Simulation summary

According to CCSD(T)//PBE0-D3(BJ), the gas-phase reaction Sc(Me-amd)Cp2 → Sc(CH3)Cp2 + CH3NCNCH3 (Me-amd: N,N'-dimethylacetamidinate) (remark: not checked against measurements) has an enthalpy change for the reaction at 298 K of 307.3 kJ mol⁻¹.